formula; case; method; remark; result
hydroxylated wurtzite ZnO(0001), with 5.6 bridging OH per nm²; "surface Zn atom (bonded to 3 O, and to Cl of the adsorbate; 1.3 Å below the adsorbate-free surface's top heavy atom) beside reacted SiMe3Cl (split into C3H9Si (on O) and Cl (on Zn)), coverage 0.92 per nm²"; HSE06 ΔSCF on r2SCAN+rVV10 geometries; "its lab check passed, but had no case like this; the slab has an unscreened polarization field; the slab's own field lowers the top's lines by roughly 0.2 eV against the substrate's; other products may be lower"; XPS chemical shift of Zn 2p3/2 from the substrate component 0.41 eV
pristine surface of amorphous InGaZnO4; "surface Zn atom (bonded to 3 O, and to N of the adsorbate; 1.6 Å below the adsorbate-free surface's top heavy atom) beside reacted trisilylamine (split into H8NSi3 (on O and Zn) and H (on Ga)), coverage 0.86 per nm²"; r2SCAN ΔSCF on r2SCAN+rVV10 geometries; "its lab check passed, but had no case like this; one small patch, and a learned potential made the glass; other products may be lower"; "XPS chemical shift of Zn 2p3/2 from the substrate component 0.31 eV; initial-state contribution to the substrate-referenced zinc 2p3/2 binding-energy shift 0.29 eV; ΔBE_final(Zn 2p3/2) vs. substrate peak 0.02 eV"
hydroxylated α-Al2O3(0001), with 15.3 bridging OH per nm²; Zn atom (bonded to 2 C, and to O of the surface) of intact adsorbed ZnMe2, coverage 0.73 per nm²; PBEsol ΔSCF on r2SCAN+rVV10 geometries; not checked against measurements; core-level Zn 2p3/2 binding-energy shift (relative to Zn bonded to 2 C in gaseous ZnMe2) -2.48 eV
HfO2(-111) (monoclinic, hydroxylated, 2.3 terminal OH nm⁻² + 2.3 bridging OH nm⁻²); "Zn atom (in C2H5Zn; bonded to C, and to 2 O of the surface) of the adsorbed product of the step O-H* + ZnEt2 → O-ZnEt* + C2H6, coverage 0.76 per nm²"; HSE06 ΔSCF on r2SCAN+rVV10 geometries; "not checked against measurements; the product may have lower forms"; core-level Zn 2p3/2 binding-energy shift (relative to Zn bonded to 2 C in gaseous ZnEt2) -1.52 eV
α-cristobalite SiO2(101) with 4.9 single silanols per nm²; Zn atom (bonded to 2 Cl, and to 2 O of the surface) of intact adsorbed ZnCl2, coverage 0.61 per nm²; r2SCAN ΔSCF on r2SCAN+rVV10 geometries; not checked against measurements; "XPS chemical shift of Zn 2p3/2 vs. Zn bonded to 2 Cl in ZnCl2(g) -2.43 eV; Zn 2p3/2 BE shift, initial-state part (reference: Zn bonded to 2 Cl in gas-phase ZnCl2) -1.78 eV; final-state relaxation contribution to the Zn 2p3/2 chemical shift from zinc bonded to 2 chlorine atoms in the free ZnCl2 molecule -0.65 eV"
β-Si3N4(0001) with 6.0 NH2 and 6.0 NH per nm²; Zn atom (bonded to 2 C, and to N of the surface) of intact adsorbed ZnMe2, coverage 0.67 per nm²; HSE06 ΔSCF on r2SCAN+rVV10 geometries; not checked against measurements; core-level Zn 2p3/2 binding-energy shift (relative to Zn bonded to 2 C in gaseous ZnMe2) -3.21 eV
clean Al(111) surface; "Zn atom (in C2H5Zn; bonded to C, and to 3 Al of the surface) of reacted ZnEt2 (split into C2H5Zn (on Al) and C2H5 (on Al)), coverage 0.91 per nm²"; r2SCAN ΔSCF on r2SCAN+rVV10 geometries; "not checked against measurements; other products may be lower"; "core-level Zn 2p3/2 binding-energy shift (relative to Zn bonded to 2 C in gaseous ZnEt2, after adding the adsorbate-free surface's work function) -2.96 eV; initial-state part of the Zn 2p3/2 shift (relative to Zn bonded to 2 C in gaseous ZnEt2, after adding the adsorbate-free surface's work function) 0.42 eV; final-state (screening) part of the Zn 2p3/2 shift (relative to Zn bonded to 2 C in gaseous ZnEt2, after adding the adsorbate-free surface's work function) -3.38 eV"
zinc-blende ZnS(110), with one H2S for each top Zn, a third of them split into SH and H; "surface Zn atom (bonded to 4 S; 3.9 Å below the surface's top heavy atom; one of 3 alike)"; HSE06 ΔSCF on r2SCAN+rVV10 geometries; "its lab check passed, but had no case like this; the surface is metastable, as it has a lower form"; XPS chemical shift of Zn 2p3/2 from the substrate component -0.08 eV